Computed values

Compound, System, Theory, Remark, s-channel spin population in the atom's projector augmented-wave sphere [electrons], p-orbital spin population in the atom's PAW sphere [electrons], d-orbital spin population in the atom's PAW sphere [electrons]
"InGaZnO₄ (amorphous, low density, 5.24 g/cm³)", "Ga atom (neighbours O at 1.79, 1.82 and 1.82 Å; nearest metal Ga at 3.27 Å; 1.83 Å from the defect) at an O vacancy (charge +1; the missing O was bonded to 2 Ga and 1 Zn; nearest metals Ga at 1.7 Å, Ga at 1.8 Å, Zn at 3.3 Å, Ga at 3.9 Å and In at 3.9 Å)", DFT-r2SCAN, a learned potential made the glass; this form is never the stable one in HSE06, 0.017, 0.032, 0.011